Simulation summary

Crystal, Space group, Case, expt., Method, Remark, Electron effective mass [m₀]
In₃AsS₃, "Cm, no. 8", -, -, PBEsol, doubtful: the gap is so narrow that the bands may be inverted, 0.10
Ag2MgSiO4, I-4, at 8 GPa, -, PBEsol, -, 0.36
AgGdOS, "P4/nmm, no. 129", with the lattice vectors of GdAgOSe, -, r2SCAN, -, 0.29
Mg2GeO4, Fd-3m, -, -, HSEsol, -, 0.35
PbSnMgTe3, C2/m, C2 order with 57% unlike pairs, -, mBJ, -, 0.28
C11H20N2O3, P1, at 4 GPa, -, rVV10, -, 4.59
Sn₂PtZrS₈, "C2/m, no. 12", -, -, LDA, -, 0.38
OCl2, I41/amd, at 1 GPa, -, r2SCAN+D3(BJ), -, 0.72
anti-Ruddlesden-Popper Sr4Sb2O, I4/mmm, -, -, WC, -, 0.20
LiH₃NI, "P2₁, no. 4", -, -, OFR2, -, 0.40
MgGaF5, C2/c, -, -, LDA, -, 0.54
H8N2ClF, F-43m, at 2.5 GPa, -, MS2, -, 0.44
RhHfLiGe, "F-43m, no. 216", -, -, PBEsol, -, 0.59
C₁₈H₁₄O₂Se₂, "P-1, no. 2", "biaxial ε∥ = +1.5%, (010) plane", -, HSE06+D3(BJ), -, 1.27
ordered Ga₀.₆Al₀.₄As, "I-4m2, no. 119", "[100] axis strained by +3%, remaining dimensions unchanged", -, r2SCAN, -, 0.08
rosiaite (lead metaantimonate), -, +1.5% uniaxial strain parallel to [1-100], -, PBEsol, -, 0.41
SrTiO₃ (STO), "P4mm, no. 99", with the lattice vectors of BaTiO₃, "SrTiO3 (phase not stated): electron mass = 5 m_e (1.4e+20 carriers per cm³, 0.3 to 4 K, density-of-states, all ellipsoids, n-type, electronic heat capacity)", PBEsol, -, 0.63
Tl2PdF3Br, Amm2, -, -, HSE06, -, 0.83
NaSnF2I, P21/m, -, -, r2SCAN, -, 0.71
As2SeO6, Ccce, -, -, r2SCAN, doubtful: it relaxed to a cell whose proportions differ from the given one's by over 8%, 0.67
GeH₃Br, "Cmc2₁, no. 36", -, -, LDA, -, 0.37
CS₂ (carbon disulfide), "Pbcn, no. 60", -, -, PBEsol+D3, doubtful, 1.70
beta-MgMoO4, C2/m, "+4.5% uniaxial strain along [100], other dimensions held", -, r2SCAN, -, 3.40
moganite (SiO2), C2/c, +0.8% biaxial strain in the (010) plane, "SiO2 (amorphous): electron mass = 0.5 m_e (film, tunnelling effective mass, thermally grown thin oxide, Fowler-Nordheim tunnelling)", PBEsol, -, 0.51
Si₂C₃, "C2/m, no. 12", +1% uniaxial strain parallel to [100], -, PBEsol+D3(BJ), -, 0.57
CaTeO₃ (calcium tellurite), "P2₁/c, no. 14", with the lattice vectors of SrTeO₃, -, PBEsol, -, 1.36
Mn₃SnSTe₃, "P3m1, no. 156", -, -, r2SCAN, -, 1.53
LiEuTeF, "P4/nmm, no. 129", -, -, PBEsol, doubtful, 0.35
C₆H₆Se₄, "P2₁, no. 4", under 1 GPa, -, r2SCAN+D3(BJ), -, 2.17
Cd₆SSe₂Te₃, "Pmm2, no. 25", -, -, PBEsol, -, 0.05
C₉H₁₁ClN₂O, "P-1, no. 2", under 0.5 GPa, -, r2SCAN+D4, doubtful, 5.11
CsKNa2Zn4P4, I4mm, -, -, PBEsol, -, 0.11